Computed values

Crystal; Space group; Theory; Result
FeCsSiO4; Pmc21; HSE06 hybrid DFT; E_form -2.31 eV per atom
Pd12Co3Ti4Sc; R3m; PBEsol+DMFT at 600 K with a fixed double counting, paramagnetic; "DMFT spectral gap in the paramagnetic state 0.0 eV; m*/m_DFT from DMFT 1.90; DMFT electronic specific heat coefficient per formula unit 102.7 mJ/(mol K²); maximum DMFT instantaneous local moment √⟨m_z²⟩ 1.63 μ_B; largest long-lived local moment of the paramagnet along a single axis from dynamical mean-field theory 0.73 μ_B"
LiBSe2O8; P-4; r2SCAN meta-GGA; "density 3.22 g/cm³; decomposition energy (negative if stable) 50 meV/atom; cohesive energy 4.17 eV per atom"
Sb4Se5S; P21/c; r2SCAN+rVV10; cell volume per atom 27.5 Å³/atom
GeNbO4; Cc; r2SCAN meta-GGA; cell volume per atom 11.8 Å³/atom
Sn2GaFe3; P6/mmm; r2SCAN meta-GGA; cell volume per atom 17.1 Å³/atom
ZrHPO4F2; P-1; HSE06 hybrid DFT; computed energy gap 6.90 eV
RuBiO4; C2; r2SCAN+rVV10; "modulus of rigidity 48 GPa; Young's modulus 122 GPa"